When ZrSi2 on O-terminated diamond(001) is calculated with r²SCAN, the interface energy is -4.61 J/m². We ran r2SCAN+rVV10 with HSE06 band edges on orthorhombic perovskite YScO3 (001) on top of tetragonal ZnGeAs2 (110) and found that its valence offset (film less substrate) is -2.60 eV and its conduction offset (film less substrate) is 2.69 eV. We ran r2SCAN+rVV10 on the Tl (0001)–W2C (111) (ζ-Fe2N structure) interface and found that its work of separation is 1.90 J/m², its work of adhesion (at most twice the metal's surface energy) is 0.94 J/m², its contact angle is 0 degrees and its spacing is 1.82 Å. We ran r2SCAN+rVV10 on orthorhombic FeAl6 (111)/monoclinic ZnSiO3 (010) and found that its shortest distance across is 1.84 Å and its interface dipole is -0.14 eV. We ran r2SCAN+rVV10 on orthorhombic TaVO5 (100)/cubic LiCl (100) and found that its work of separation is 0.17 J/m², its shortest distance across is 2.07 Å and its interface dipole is -0.48 eV. When cubic Mo3Si (111)/hexagonal Sc2O2S (0001) is calculated with r2SCAN+rVV10 (remark: this method failed a lab check: work of separation), the work of separation is 2.03 J/m². When face-centered cubic Ac (111)/B2 NdHg (111) is calculated with r2SCAN+rVV10, the work of separation is 1.65 J/m², the shortest distance across is 3.13 Å and the contact potential is -0.59 eV. We ran r2SCAN with HSE06 band edges on the interface between Rh2Ge and Cd2SeTe (110) (remark: this method failed a lab check: a barrier's change between two contacts on one III–V crystal; this method failed a lab check: a barrier's change between two nitrides or other such compounds on Si or Ge) and found that its electron barrier is -0.03 eV and its hole barrier is 1.12 eV. When a bilayer with ZrSeS on top of MoSTe is calculated with HSE06 with r2SCAN's spin-orbit shift (remark: unreliable, as it has next to no gap), the theoretical lower sheet's gap is 1.490 eV and the theoretical upper sheet's gap is 1.376 eV. When cubic ScAl3 (100)/cubic BP (100) is calculated with r2SCAN+rVV10, the shortest distance across is 2.02 Å and the interface dipole is -1.00 eV. When the B2 TbZn (100)/anti-K2NiF4-type Ca4P2O (001) interface is calculated with r2SCAN+rVV10 with HSE06 band edges (remark: this method failed a lab check: a barrier's change between two metals on one substrate; 4f levels left out), the electron barrier is 0.76 eV and the hole barrier is 1.28 eV. We ran r2SCAN+rVV10 with HSE06 band edges on tetragonal InGaSb2 (001) [zincblende (100)] on top of cubic perovskite RbCaF3 (100) and found that its valence offset (film less substrate) is 5.68 eV and its conduction offset (film less substrate) is -2.92 eV.